DFT results

Compound & Symmetry & Case & Theory & W off-centering distance d_off [Å] \\
\hline
zinc-blende BP & F-43m & W on B's site, charge +1, 2 unpaired electrons & r2SCAN meta-GGA & 0.00 \\
zinc-blende GaAs & F-43m & W on Ga's site, charge +1, 2 unpaired electrons & r2SCAN meta-GGA & 0.00 \\